Within HSE, WPt3(100) in Pmmn, No. 59 (6.8 Å film) is found to have a work function of 5.30 eV.

HfSc5Au8 in Cmmm was studied in GGA-PBEsol (remark: doubtful: the average over energy may be far from the value at the Fermi level itself, and can even change the other way), where its DOS near E_F (about ±0.4 eV) equals 0.732 states/eV per atom.

Within GGA-PBEsol, FeCo2Ni in R3m, No. 160 is found to have a net magnetic moment μ of 1.57 μB per atom.

A thin (001)-oriented layer of Au2Ag8Zn (about 12 Å thick (on the ordered crystal's own axes), with Cd for the outermost Ag) was studied in r²SCAN, where its DOS near E_F (about ±0.2 eV) equals 0.285 states/eV per atom.